Calculated properties

Compound, Space group, System, Theory, Result
monoclinic hafnia, #14, "Sr_Hf-Cu_i complex, charge -1, atom: O with 2 Hf at 2.00 to 2.11 Å, 1 Cu at 2.05 Å and 1 Sr at 2.35 Å, 2.1 Å from the defect", r²SCAN, ground-state Bader charge of O -1.28 e; O Bader charge variation ΔQ with respect to the perfect lattice 0.02 e
monoclinic gallium(III) oxide, -, "F_O-In_Ga complex, charge state +1, Ga site with 6 O neighbours at 1.94–2.07 Å and O site with 3 Ga neighbours at 1.84–1.94 Å", r²SCAN, average Bader charge of 2 O atoms 3.1 Å from the defect center -1.29 e; net Bader charge of one oxygen atom located 3.2 Å from the centre of the defect -1.30 e; net Bader charge of one oxygen atom located 3.3 Å from the centre of the defect -1.31 e; net Bader charge of one oxygen atom located 3.7 Å from the centre of the defect -1.28 e; average Bader charge of 2 O atoms 3.8 Å from the defect center -1.29 e; net Bader charge of one oxygen atom located 3.9 Å from the centre of the defect -1.30 e
monoclinic zirconium dioxide, #14, "F_O-Sr_Zr complex, charge -1, on the O site with 3 Zr at 2.05 to 2.16 Å, atom: O with 2 Zr at 1.95 to 2.05 Å and 1 Sr at 2.28 Å, 2.3 Å from the defect", r²SCAN, ground-state Bader charge of O -1.29 e; O Bader charge variation ΔQ with respect to the perfect lattice 0.01 e